Simulation summary

Compound, Symmetry, Case, Method, Remark, Result
m-zirconium dioxide, -, "selenium-for-oxygen substitution (SeO), at the O site with 3 Zr neighbors (average distance 2.09 Å), spin moment 1 μB in the +1 charge state and 0 μB in the 0 charge state", r²SCAN + one-dimensional multiphonon theory with HSE06 coupling, "it has rearranged away from the named sites; one charge is never the lowest (negative U); other routes probably dominate; depends on where the coupling is taken; such values missed their lab check badly, and real capture can be far faster", "direct multiphonon electron capture cross-section at 300 K, charge state +1 4.4e-20 cm²"
α-Al2O3, R-3c, "Y on Al's site next to interstitial O, charge +2, spin 1, about C1 symmetry, nucleus: Y with 8 O at 2.07 to 2.96 Å, part of the defect, 4.21 Å from the atom with the most spin", PBEsol on HSE06 geometries, -, spin density integrated over the atom's Voronoi cell 0.008 electrons
In-Zn-O in the amorphous phase (In:Zn at. ratio 1:3), -, "O atom (bonded to 1 In and 3 Zn; 2.73 Å from the defect) at interstitial H (charge -1; as H on metal; nearest metals Zn at 1.5 Å, Zn at 1.8 Å, Zn at 2.1 Å, Zn at 2.7 Å and Zn at 3.1 Å)", r²SCAN, such values missed their lab check; a learned potential made the glass; usually not the lowest form at this charge, ¹⁷O quadrupolar coupling constant C_Q -1.84 MHz; electric-field-gradient (EFG) asymmetry η 0.77
vacancy on the Si site near the interface of SiO2 and relaxed Si0.25Ge0.75 (001), -, "at a depth of 2.4 Å in the Si0.25Ge0.75 from interface 1, with 2 Ge + 2 Si as nearest neighbors", TASK, one site in one model; shallow levels aren't counted; includes a wider rearrangement of the stack, stable charge state at the VBM of Si0.25Ge0.75 -1 e; equilibrium charge state with EF at the conduction band edge of Si0.25Ge0.75 -2 e
MgO, Fm-3m, "B on Mg's site next to a vacancy of O, charge +2, spin 1/2, about Cs symmetry", PBEsol on HSE06 geometries, -, net spin magnetization summed over all B sites 0.02 electrons; net spin magnetization summed over all Mg sites 0.72 electrons; net spin magnetization summed over all O sites 0.26 electrons
alpha-quartz GeO2, P3121, "Al on Ge's site next to F on O's site, charge +1, spin 1/2, about C1 symmetry, nucleus: O with 1 Al at 1.68 Å and 1 Ge at 1.73 Å, 2.77 Å from the atom with the most spin", HSE, "HSE06, which gave the structure, may spread the hole too far", ¹⁷O A_iso -3.33 MHz; electron–nuclear dipolar coupling constant T for ¹⁷O (A∥ = A_iso + 2T) -10.7 MHz; ¹⁷O quadrupolar coupling constant CQ -5.57 MHz; EFG asymmetry (Vxx − Vyy)/Vzz 0.37; spin density integrated over the atom's Voronoi cell 0.062 electrons; s-orbital spin population in the atom's PAW sphere 0.001 electrons
zero-bias MIM junction of FE Hf0.5Zr0.5O2(001) (Pca2_1) with Mo(110) on both sides, -, "8 cation planes thick, ordered alloy, bcc Mo strained to fit the film, single domain, polarization counted from cubic fluorite, with Ge in place of all the outermost cations at its top interface, polarized away from the top interface", PBEsol on r²SCAN+rVV10 geometries, not checked against measurements; an interface reacted; the film became distorted at an interface, electric field across the film thickness (negative when opposing the polarisation) -6.5 MV/cm
polar orthorhombic (Pca21) HfO2 with Sr on 6.25% of the cation sites and Mo on 6.25% of the cation sites, -, "stress-free, one quasi-random Hf28Sr2Mo2O64 cell, single domain, axis 1 the long one and 3 along the polarization as counted from fluorite", r²SCAN+rVV10, not checked against measurements, stiffness coefficient C44 86 GPa; stiffness coefficient C55 80 GPa; stiffness coefficient C66 118 GPa
cubic OsAl, Pm-3m, "suspended (111)-oriented film, 3.03 nm in thickness,, thickness 35 atomic layers, two Al-terminated surfaces, T = 300 K, I ∥ [1-21]", PBEsol on rescaled r²SCAN geometries, not checked against measurements, ballistic conductance per width G/W at -0.2 eV relative to the Fermi level 36.2 G₀/nm; ballistic conductance per width G/W at -0.1 eV relative to the Fermi level 36.1 G₀/nm; ballistic conductance per width G/W at +0.1 eV relative to the Fermi level 30.5 G₀/nm; ballistic conductance per width G/W at +0.2 eV relative to the Fermi level 29.8 G₀/nm
"hydroxylated α-cristobalite SiO2(101) (single silanols, 4.9 OH/nm²)", -, "reaction La-O-H* + SiH(NMe2)3 → La-O-SiH(NMe2)2* + HNMe2 (next cycle's ligand exchange; following O-H* + LaCp3 → O-La(C5H5)2* + CpH and then O-La(C5H5)2* + H2O → O-La(C5H5)(OH)* + CpH and then O-La(C5H5)(OH)* + H2O → O-La(OH)2* + CpH; the grafted La is bonded to two O and two OH of the surface), 1.63 nm² surface cell", transition-state theory on r²SCAN+rVV10, this method missed its lab check on barriers; a higher saddle may lie on the way; the reference surface relaxed to a lower form; the starting fragment isn't quite the equation's, decadic logarithm of the unimolecular rate constant (s⁻¹) for reaction of the adsorbed complex at 100 °C 5.1; decadic logarithm of the unimolecular rate constant (s⁻¹) for reaction of the adsorbed complex at 200 °C 6.7; decadic logarithm of the unimolecular rate constant (s⁻¹) for reaction of the adsorbed complex at 300 °C 7.7; decadic logarithm of the unimolecular rate constant (s⁻¹) for reaction of the adsorbed complex at 400 °C 8.5
zero-bias MIM junction of FE HfO2(001) (Pca2_1) with Ag(111) on both sides, -, "thickness 8 cation planes, fcc-Ag strained in plane to the ferroelectric, atomically sharp interfaces, monodomain, polarization with respect to the cubic fluorite phase", LDA on r²SCAN+rVV10 geometries, the same calculation in r2SCAN+rVV10 missed its lab check; includes any change in the interface's bonding, electron barrier with polarization pointing away from the electrode minus that with it pointing toward the electrode 0.07 eV
free-standing (011) slab of polar orthorhombic (Pca21) Hf0.5Zr0.5O2 with 8 cation layers, -, "polar axis along c, alternating Hf and Zr planes, clean surfaces", r²SCAN+rVV10, not checked against measurements; it may have no barrier to the lower form; only metastable, mean M–(μ_2-O) bond distance on the face with negative bound charge 2.01 Å; mean net atomic charge from Bader analysis for oxygen bonded to 2 cations on the face at the negative end of the polarisation -1.24 e; mean M–(μ_3-O) bond distance on the face with negative bound charge 2.11 Å; mean net atomic charge from Bader analysis for oxygen bonded to 3 cations on the face at the negative end of the polarisation -1.31 e
bare monoclinic HfO2(-111), -, "F atom (bonded to Xe) of intact adsorbed XeF2, coverage 0.76 per nm²", r²SCAN ΔSCF on r²SCAN+rVV10 geometries, "its lab check passed, but had no case like this; at best metastable, as a reacted form is lower; less sure, as electrons probably drifted into a level that the hole pulls down", binding energy Eb of the fluorine 1s level with respect to the vacuum level of the surface without adsorbates (calibrated to one measured line) 690.62 eV
reaction ZrCl4(g) + 4 SiH2I2(g) → ZrSi2(s) + 2 SiCl2(g) + 4 H2(g) + 8 I(g), -, -, r²SCAN+rVV10//rev-vdW-DF2, "this method missed its lab check, putting depositions too far uphill", "electronic contribution to the reaction energy 17.93 eV; Gibbs reaction energy at 200 °C, all gases at 1 bar each 13.28 eV; Gibbs reaction energy at 300 °C, all gases at 1 bar each 12.35 eV; Gibbs reaction energy at 400 °C, all gases at 1 bar each 11.41 eV"
amorphous-phase GeS2, -, "reaction Ge-S + H2 → Ge-H + H-S of one molecule with one Ge-S bond, at a typical Ge–S–Ge linkage of 106°, breaking bond 2.22 Å, target Ge bonded to 4 S, leaving S to 2 Ge", PBE0-D3(BJ) on r²SCAN+rVV10 geometries, the same calculation in r2SCAN+rVV10 missed its lab check on reaction energies; a learned potential made the glass, "net reaction energy E_rxn (reference: molecule in vacuum and empty glass matrix, negative values favorable) 0.35 eV"
freestanding (-111)-oriented monoclinic ZrO2 (P21/c) thin film with a thickness of 6 cation layers, -, "unpassivated, 1 Nb_Zr and 1 N_O per 44 Å² cell, sited in the outermost cation layer", LDA on r²SCAN+rVV10 geometries, the same calculation in r2SCAN+rVV10 missed its lab check, "E_seg (vs. film center, < 0 favorable) -0.447 eV per Nb"
ZnO (P63mc) with B on 1.39% of the Zn sites (5.9×10²⁰ cm⁻³), -, "periodic array of neutral dopants, at the undoped r2SCAN lattice, no spin-orbit coupling", r²SCAN, not checked against measurements, doping-induced shift of the lowest VBM-derived level -0.290 eV; spectral weight in the lowest-energy level arising from valence band edge splitting 12 %; energy of the second-lowest VBM-derived level in the doped crystal relative to the undoped VBM 0.008 eV; spectral weight (SW) of the second lowest of the levels split from the top of the valence band 81 %
polar o-phase (Pca21) Hf0.5Zr0.5O2(001) with RuAl(110) top and bottom contacts shorted together, -, "8 cation planes thick, ordered alloy, CsCl-type RuAl strained to the film, abrupt single-domain model, polarization referenced to cubic fluorite, 1/2 F added per outermost cation at the top interface, P pointing away from the top interface", LDA on r²SCAN+rVV10 geometries, not checked against measurements, top-interface n-type SBH change from its stoichiometric value -0.07 eV
wet-etch step in which aqueous H3O⁺ breaks the Si-Br bond of Si(SiH3)3-Br (a model cluster for silicon previously etched with a halogen) by acid hydrolysis, -, "1 explicit waters beyond the reactants, c(etchant) = 1 mol/L, associative", PBE0-D3(BJ)/SMD//B3LYP-D4, "this method missed its lab check; with so few waters the separated reactants lie too high, so the etchant seems too reactive", "relative Gibbs energy of the pre-reactive complex (25 °C, separated reactants as zero) 37.7 kJ mol⁻¹; Gibbs free energy of the intermediate (adduct) relative to the separated reactants at 25 °C 84.6 kJ mol⁻¹; ΔG of the product complex vs. separated reactants (25 °C) 88.4 kJ mol⁻¹"
amorphous Ta2O5 with 4.7 OH per nm², -, "etch step *Ta + *OH + HF(g) → *Ta-F + H2O(g) (HF turning OH into H2O), at a site with one Ta that starts bonded to O at 1.90, O at 1.90, O at 1.90, O at 2.04, O at 2.09 and O at 2.10 Å, 1.27 nm² cell", rev-vdW-DF2//r²SCAN+rVV10, "not checked against measurements; a better way to the gas may need less; a higher saddle may lie on the way; one patch of a glass that a learned potential made; other bonds change too; the saddle covers only a later part of the step; the surface is metastable, as it has a lower form", "overall reaction barrier, taken as the greatest climb from any state to a later one on the energy profile including desorption 1.39 eV"
cubic gallium phosphide (GaP), F-43m, "primary knock-on gallium atom, PKA bonded to 4 P, 144-atom supercell, T = 0 K, recoil about 3° off [-1-1-1] and 68° from the direction to a bonded neighbor, impact parameter 2.1 Å with the P atom 4.0 Å ahead, single trajectory at a PKA energy of 9.95 eV", r²SCAN molecular dynamics, -, potential energy increase ΔU with respect to the ideal lattice after 650.97 fs 7.37 eV
gas-phase dissociative ionization e⁻ + SbH(tBu)2 → Sb(tBu)2⁺ + H + 2 e⁻, -, -, B2GP-PLYP-D3(BJ)//ωB97X-D3(BJ), not checked against measurements, 0 K thermochemical threshold energy 9.74 eV
"Al0.75Sc0.25N in the flat-layer P6_3/mmc-type hexagonal structure (planarity imposed), cation sites 6.25% occupied by Zr and 2.08% vacant for charge neutrality", -, "wz (0001) in-plane lattice, ε∥ = 0%, 1 SQS, Al32Sc12Zr3N48", HSE06 on r²SCAN+rVV10 geometries, not checked against measurements, "energy difference from the wurtzite film, E − E_film(wurtzite) 196.9 meV per formula unit"
wurtzite gallium nitride, P63mc, "platinum-for-gallium substitution (PtGa), charge +1, spin 1, about Cs symmetry, nucleus: N with 3 Ga at 1.95 to 1.96 Å and 1 Pt at 2.11 Å, 2.11 Å from the atom with the most spin", r²SCAN on HSE06 geometries, the ground state is unsure, e²Qq/h (¹⁴N) 1.37 MHz; spin density integrated over the atom's Voronoi cell 0.328 electrons